Within binary-encounter-Bethe (BEB) theory on G0W0 levels//ωB97X-D3(BJ), gaseous GaMe2(AsH3) (name: (arsine)dimethylgallium) (remark: not checked against measurements) is found to have a total ionisation cross section σ_ion for 8 eV electrons of 0.434 Å², a total ionisation cross section σ_ion for 10 eV electrons of 0.968 Å², a total ionisation cross section σ_ion for 12 eV electrons of 1.84 Å², a total ionisation cross section σ_ion for 15 eV electrons of 3.77 Å², a total ionisation cross section σ_ion for 20 eV electrons of 7.59 Å² and a total ionisation cross section σ_ion for 30 eV electrons of 12.5 Å².